Simulation summary

With r²SCAN with HSE06 band edges, we obtain for F vacancy in GaF3 (R-3c) (in the growth that favours it most) a formation energy at the VBM for charge state +1 of -4.34 eV, a formation energy at the VBM for charge state 0 of 2.03 eV and a formation energy at the VBM for charge state -1 of 7.76 eV.
With DFT-r2SCAN, we obtain for the (100) surface of Ti5NbSb2 (P-4m2) (ending in Ti over TiNbSb) a work function φ of 3.30 eV.
With DFT-HSE06, we obtain for the (11-1) surface of Cu2HgSiTe3Se (Cm) (ending in half a plane of Hg over Te, from the bulk band edges) an EA of 4.10 eV.
Calculations on F substituting for O (F_O) in Ruddlesden-Popper strontium orthotitanate (I4/mmm) (Wyckoff position 4e (0, 0, 0.16), at the chemical potential limit most favorable to the defect) with r²SCAN with HSE06 band edges (remark: Its formation energy is below zero at every Fermi level, so either the crystal takes up this defect in bulk, or a competing phase that would limit it isn't listed) yield a formation energy at the VBM for charge state +1 of -3.69 eV and a formation energy at the VBM for charge state 0 of -0.18 eV.
Calculations on a Si–vacancy defect pair (Si_Al–Va_As) in zinc blende aluminum arsenide (F-43m) with DFT-r2SCAN (remark: Si_Al–v_As can rearrange into a lower defect) yield a binding energy E_b (> 0 is attractive) for Si_Al^{+1} + Va_As^{+1} ⇌ (Si_Al-Va_As)^{+2} of -0.09 eV and a binding energy E_b (> 0 is attractive) for Si_Al^{+1} + Va_As^{-1} ⇌ (Si_Al-Va_As)^{0} of 0.76 eV.
Calculations on the (101) surface of CuGaTeSe (I212121) (ending in Te over Ga, from the bulk band edges) with r²SCAN+rVV10 yield an ionization energy of 4.90 eV.
With DFT-HSE06, we obtain for Sm substituting for K (Sm_K) in K3VO3S (P21/m) (Wyckoff position 2e at (0.72, 0.25, 0.22)) (remark: 4f levels left out) a (+2/+1) CTL above the VBM of 2.73 eV, a (+2/+1) CTL below the CBM of 1.61 eV, a (+1/0) CTL above the VBM of 2.76 eV and a donor ionization energy (+1/0) of 1.57 eV.
Calculations on the (001) surface of ZnInGaTeSe3 (P1) (ending in half a plane of Te over Ga, from the bulk band edges) with DFT-HSE06 yield an EA of 4.13 eV.